Computed values

According to HSE06, LuCaNaH6 (#174) (+1.6% (11-20) biaxial strain, out-of-plane dimension fixed) has a computed energy band gap of 4.17 eV.

According to r2SCAN, Ag2HfSeO6 (Fm-3m) (on the lattice of Ag2HfTeO6) has a computed energy band gap of 1.10 eV.